Q: What does HSE06 ΔSCF on r2SCAN+rVV10 geometries give for a C atom (bonded to 3 H and Al; one of 2 alike) of intact adsorbed AlMe2(OiPr) on F–Si(100)(2×1) with one Si–F bond per dimer atom (coverage 0.85 per nm²) (remark: not checked against measurements; at best metastable, as a reacted form is lower)?
A: The chemical shift of the carbon 1s binding energy relative to carbon bound to 3 H and Al in dimethylaluminium isopropoxide vapour is 0.11 eV.

Task: estimate the r2SCAN meta-GGA result for Se_As-V_As in zincblende GaAs (in the lowest form on its migration path) (remark: a rival form or path lies close; this method missed its lab check).
Answer: lowest eigenvalue of the elastic dipole tensor in charge state -2, with the Fermi level at the VBM (positive for lattice expansion) -11.1 eV, intermediate principal value of the force dipole tensor (elastic dipole, positive for dilation of the crystal) in the -2 charge state, E_F at the valence band top 0.4 eV and largest principal value of the elastic dipole tensor in charge state -2 with the Fermi level at the VBM (positive for lattice expansion) 1.4 eV

Q: What does PBEsol ΔSCF on HSE06 geometries give for an O atom (bonded to 1 Zn at 1.98 Å and 3 In at 2.11 to 2.34 Å; 4.7 Å from the defect's centre; 2.4 Å into the amorphous In3GaZn2O8 from the interface) at an O vacancy (charge 0; 5.2 Å into the amorphous In3GaZn2O8 from the interface) in a stack of amorphous Al2O3 on an amorphous In3GaZn2O8 substrate (remark: atoms' shifts narrowly missed their lab check; one small model of the interface)?
A: The O 1s chemical shift from the average binding energy in the bulk-like region of the amorphous In3GaZn2O8 in the absence of the defect is 0.12 eV, the O 1s initial-state shift with respect to the average binding energy in the interior of the amorphous In3GaZn2O8 without the defect is 0.23 eV and the O 1s CLS, screening part (ref. mean line inside defect-free a-In3GaZn2O8) is -0.11 eV.

Task: estimate the DD-PBE0 on HSE06 geometries result for vanadium (V, which isn't a vacancy) on Hf's site in HfSiO4 [I41/amd] (charge 0, spin 1/2, about D2d symmetry, nucleus: Si with 4 O at 1.63 Å, 2.94 Å from the atom with the most spin, mean of 2 alike) (remark: the isotropic part lacks core polarization).
Answer: ²⁹Si isotropic hyperfine coupling constant -2.74 MHz and anisotropic ²⁹Si hyperfine constant b (A∥ = a + 2b) -0.68 MHz

Q: What does r2SCAN meta-GGA give for an In atom (neighbours O at 2.07, 2.10, 2.12, 2.30 and 2.32 Å; nearest metal In at 3.18 Å; 1.93 Å from the defect) at an O vacancy (charge +2; the missing O was bonded to 2 In and 1 Ga; nearest metals In at 1.9 Å, In at 2.3 Å, Ga at 2.6 Å, Ga at 3.1 Å and In at 3.2 Å) in a-InGaO (In:Ga = 1:1) (remark: not checked against measurements; a learned potential made the glass; without the cell's charged background, about 0.2 eV higher per unit of positive charge; with the core hole its sign may differ)?
A: The initial-state In 1s core-level binding energy shift relative to the In average in the defect-free film is 0.50 eV and the In 1s binding energy shift in the initial-state approximation, relative to the same atom without the defect is 0.84 eV.

Task: estimate the PBE0-D3(BJ)/SMD//B3LYP-D4 with no outer waters result for the ligand-exchange equilibrium [Ce(H2O)8]³⁺ + C3H6NO2⁻ ⇄ [Ce(C3H6NO2)(H2O)6]²⁺ + 2 H2O in aqueous medium (ligand, in any protonation state: β-alaninate) (remark: the same calculation in ωB97M-V/SMD missed its lab check; the method's mean absolute error on like measurements is 10.0 log units).
Answer: base-10 logarithm of the binding constant K at 25 °C 10.5

Task: estimate the rev-vdW-DF2//r2SCAN+rVV10 result for XeF2 on bare tetragonal rutile TiO2(110) (coverage 0.87 per nm², reacted: split into Xe (on Ti) and 2 × F (on Ti), 2 Xe-F bonds opened) (remark: not checked against measurements; depends on the slab's thickness; other products may be lower).
Answer: reactive adsorption energy from the gas (negative if exothermic) -1.88 eV

Q: What does rev-vdW-DF2 give for the reaction Ru(Me-amd)2(CO)2* → Ru(Me-amd)(CO)2* + Me-amd* on Ru(10-15) precovered with 1.8 Me-amd per nm² (1.69 nm² cell, Me-amd: N,N'-dimethylacetamidinate) (remark: this method missed its lab check on clean surfaces' barriers; the barrier may be far too high, as the path may not begin at the reactant's lowest pose)?
A: The forward activation barrier from the adsorbed reactant is 0.37 eV and the transition-state level on the energy profile, with the gas-phase reactant as zero is -3.65 eV.